Calculated properties

HZO (HfZrO4) in Pc, tantalum-for-hafnium substitution neighboring the hydrogen interstitial, net spin moment: 0 μB for charge 0, 1 μB for charge -1, metastable defect configuration for charge -1; HSE06 (remark: such barriers missed their lab check, and real ones can be far lower); height of the crossing point above the initial-state minimum in the configuration coordinate diagram, electron capture at q = 0 0.00 eV; Marcus barrier for electron capture in charge state 0 0.00 eV
purple plague (AuAl2) in Fm-3m, bromine interstitial, stablest site, Br surrounded by 4 Al and 1 Au atoms, host Au shifted off lattice sites, Br reservoir: Br2 gas; PBEsol on rescaled r²SCAN geometries (remark: not checked against measurements; the lowest interstitial has a host atom off its site, which may take a high barrier to reach; in the undisturbed crystal it would dissolve less, bind to vacancies much more strongly and perhaps move faster); heat of solution without zero-point correction 2.77 eV; E_sol incl. r2SCAN ZPE 2.78 eV
4H-silicon carbide in P6_3mc, sulfur-for-carbon substitution neighboring a vanadium-for-silicon substitution, polytype 4H, total charge Q = +1, local symmetry C_3v; PBEsol at r²SCAN's lattice; interatomic distance d_S–Si from the defect S, averaged over 3 adjacent Si atoms 2.186 Å
amorphous 2:1:3 indium-gallium-zinc oxide, In atom (bonded to 4 O and 1 H; to 5 O without the defect; 1.84 Å from the defect) at an O vacancy holding one H (charge +1; as H on metal; the missing O was bonded to 2 In and 2 Zn; nearest metals Zn at 1.8 Å, In at 2.0 Å, In at 2.5 Å, Zn at 2.7 Å and In at 3.5 Å); r2SCAN (remark: not checked against measurements; a learned potential made the glass; without the cell's charged background, about 0.2 eV higher per unit of positive charge; with the core hole its sign may differ); initial-state ΔBE(In 1s) vs. the In mean in the defect-free film 0.70 eV; initial-state indium 1s core-electron binding energy minus that of the same atom without the defect 0.28 eV
amorphous indium-zinc oxide (1:5 In:Zn), Zn atom (neighbours O at 1.93, 1.93 and 2.08 Å; nearest metal Zn at 2.47 Å; 2.16 Å from the defect) with the most spin in its sphere at an O vacancy holding one H (charge 0; as H on metal; the missing O was bonded to 1 In and 3 Zn; nearest metals Zn at 1.7 Å, Zn at 2.0 Å, Zn at 2.2 Å, In at 2.7 Å and Zn at 3.2 Å); LAK on r²SCAN geometries (remark: not checked against measurements; a learned potential made the glass; the isotropic part lacks core polarization); ⁶⁷Zn isotropic hf coupling 331 MHz; ⁶⁷Zn hyperfine coupling A_xx (smallest-magnitude principal value) 317 MHz; intermediate-magnitude principal value of the ⁶⁷Zn hyperfine tensor 319 MHz; ⁶⁷Zn hyperfine tensor eigenvalue of greatest magnitude 357 MHz
zinc-blende boron nitride, boron vacancy, total magnetic moment 2 μB for q = -1 and 1 μB for q = -2; DD-r²SCAN; double acceptor level (-/2-) above E_v 3.24 eV; double acceptor level (-/2-) below E_c 3.44 eV
amorphous In-Ga-Zn oxide (In:Ga:Zn = 3:1:1), O atom (bonded to 3 In and 1 Zn; 2.88 Å from the defect) at an O vacancy holding one H (charge -1; as H on metal; the missing O was bonded to 3 In and 1 Ga; nearest metals Ga at 1.6 Å, In at 1.8 Å, In at 2.3 Å, In at 2.7 Å and In at 3.4 Å); HSE06 on r²SCAN geometries (remark: such values missed their lab check; a learned potential made the glass; metals trap two of the electrons, and in HSE06 such forms are almost never as stable as charge +1); ¹⁷O quadrupolar coupling constant C_Q 2.93 MHz
gas-phase proton-transfer reaction Pt(CH2CHCH2)2 + HBr → Pt(CH2CHCH2)Br + CH3CHCH2; transition-state theory with Eckart tunneling on ωB97M-V//ωB97X-D3(BJ) (remark: this method missed its lab check on rates); decadic logarithm of the fraction of reactive collisions in the infinite-pressure limit at 100 °C -11.5; decadic logarithm of the fraction of reactive collisions in the infinite-pressure limit at 200 °C -9.9; decadic logarithm of the fraction of reactive collisions in the infinite-pressure limit at 300 °C -8.8; decadic logarithm of the fraction of reactive collisions in the infinite-pressure limit at 400 °C -8.0
decomposition of surface-bound HCOOH to surface-bound COOH and H on Ir(211) with 1.8 coadsorbed CH2CHCH2 per nm², supercell area of 1.09 nm²; harmonic transition-state theory on RPBE//rev-vdW-DF2; log10(k_1/s⁻¹), forward step, T = 200 °C 11.7; log10(k_1/s⁻¹), forward step, T = 300 °C 11.9; log10(k_1/s⁻¹), forward step, T = 400 °C 12.1; log10 of the site-normalized backward rate constant in s⁻¹ at unit coverages, 300 °C 2.3
aqueous conversion of [Hf(H2P2O7)(OH)2(H2O)4] (pentagonal bipyramidal, singlet, ligand bound by 1 phosphoryl O, protonated at phosphoryl O ×2) to [Hf(HP2O7)(OH)(H2O)3] (pentagonal bipyramidal, singlet, ligand bound by 3 phosphoryl O, protonated at phosphoryl O), balanced by liquid water; ligand, in any protonation state: pyrophosphate; ωB97M-V/SMD//B3LYP-D4 with 12 explicit outer waters and a learned potential's vibrations (remark: not checked against measurements; unsure by about 10 kJ/mol); ΔG°(25 °C) 12.0 kJ mol⁻¹
amorphous indium-gallium oxide (1:5 In:Ga), Ga atom (bonded to 5 O; 3.56 Å from the defect) at interstitial H (charge -1; as H on metal; nearest metals Ga at 1.5 Å, Ga at 2.7 Å, Ga at 2.9 Å, In at 3.2 Å and Ga at 3.3 Å); LAK on r²SCAN geometries (remark: such values missed their lab check; a learned potential made the glass; usually not the lowest form at this charge; includes a lasting rearrangement of the glass); C_Q (e²qQ/h) of ⁷¹Ga -17.4 MHz
Pca2_1 HfO2 (001) slab in vacuum (6 cation layers), polar axis c, with 2 × (O added as a peroxide) on each face per 26 Å² cell, faces named by its polarization as cut; r²SCAN on r²SCAN+rVV10 geometries (remark: not checked against measurements; the film left that phase as it relaxed, and what it became depends on the search; rough, as the bare film leaves this phase); adsorption energy per O atom as peroxide, relative to the bare film and O2 (negative if favorable) 0.330 eV
amorphous In-Ga-Zn oxide (In:Ga:Zn = 1:4:1), Ga atom (bonded to 4 O; 3.41 Å from the defect) at an O vacancy (charge 0; the missing O was bonded to 1 In and 2 Ga; nearest metals In at 1.2 Å, Ga at 1.6 Å, Ga at 3.2 Å, Ga at 3.3 Å and Ga at 3.4 Å); HSE06 on r²SCAN geometries (remark: such values missed their lab check; a learned potential made the glass; includes a lasting rearrangement of the glass); C_Q (e²qQ/h) of ⁷¹Ga -17.2 MHz
MoOCl3 adsorbed on Mo(110) precovered with 7.1 CH3 per nm², 1.12 nm² cell; RPBE//rev-vdW-DF2 (remark: the same calculation in rev-vdW-DF2 missed its lab check on clean surfaces; the layer rearranges into a higher form than its reference, and a lower one may exist); E_ads (negative if bound) -0.01 eV
β-Ga2O3 in C2/m, Ti on Ga's site next to a vacancy of Ga, charge +1, spin 1/2, on the Ga site with 4 O at a mean 1.84 Å and the Ga site with 4 O at a mean 1.84 Å, about C2 symmetry; PBEsol on HSE06 geometries (remark: the ground state is unsure; may be spin-contaminated); total net spin on gallium atoms -0.02 electrons; total net spin on oxygen atoms 1.00 electrons; total net spin on titanium atoms 0.02 electrons
niobium phosphide (NbP) in I4_1md, free-standing (100) slab, 0.67 nm thick,, 4 layers of atoms, upper face decorated with ordered hydrogen adatoms (2.6 nm⁻²), J ∥ [001], T = 300 K; RPBE on rescaled r²SCAN geometries (remark: not checked against measurements); ballistic conductance normalised to width 2.60 G₀/nm; ballistic conductance per unit area 0.299 ×10¹⁵ S/m²; ballistic conductance per area normalized to the bulk value 11.3; conductivity relative to bulk at the same constant relaxation time 11.0; ballistic conductance normalised by that of the bare film for the same transport direction 1.09